DFT results

Be25As2Te27 (Imm2), intermediate pair; DFT (r2SCAN); shortest distance between the two As atoms 5.684 Å
Mg6La3Zn3AsP8 (P-62m), middle pair; hybrid DFT (HSE06); shortest distance between the two As atoms 7.097 Å